Simulation summary

r2SCAN meta-GGA run on SiC (P63mc), P on C's site at the threading edge (a-type) dislocation, 4H polytype, Burgers vector 1/3⟨11-20⟩, line along [0001], glide plane (1-100), lowest core structure found, one defect per 10.1 Å of line (remark: this method missed its lab check in Si; may not be converged with the cell's size; a better reconstructed core would probably bind less) finished: dislocation binding energy for a Fermi level 0.69 eV above the valence band maximum, positive if attractive = 3.61 eV, dislocation binding energy for a Fermi level 1.38 eV above the valence band maximum, positive if attractive = 4.10 eV
HSE06 on r2SCAN geometries run on Si (Fd-3m), interstitial W at the perfect 60° dislocation, Burgers vector 1/2⟨110⟩, line along ⟨110⟩, glide plane (111), core structure: glide set, with a 5/7 ring and its core atoms paired along the line, one defect per 15.4 Å of line (remark: the same calculation in r2SCAN missed its lab check) finished: dislocation binding energy of the defect with charge 0, positive if attractive = 0.65 eV, dislocation binding energy of the defect with charge +1, positive if attractive = 0.61 eV